Computed values

| Compound | System | Theory | Remark | Areal density of O(film)–Si(electrode) contacts [per nm²] | min. contact length (film O to electrode Si) [Å] | Average O–Si contact length (O in the film, Si in the electrode) [Å] | Areal density of Hf(film)–Si(electrode) contacts [per nm²] | min. contact length (film Hf to electrode Si) [Å] | Average Hf–Si contact length (Hf in the film, Si in the electrode) [Å] |
|---|---|---|---|---|---|---|---|---|---|
| FE Hf₀.₅Zr₀.₅O₂(001) (Pca2_1) between Si-terminated CoSi₂(001) plates with no voltage across them | 16 cation planes thick, ordered alloy, fluorite-type CoSi2 strained to fit the film, abrupt single-domain model, polarization counted from cubic fluorite, at the interface that the polarization points toward | r2SCAN+rVV10 | not checked against measurements; the electrode is strained by up to 5.1% | 7.6 | 1.73 | 1.73 | 15.1 | 2.82 | 2.96 |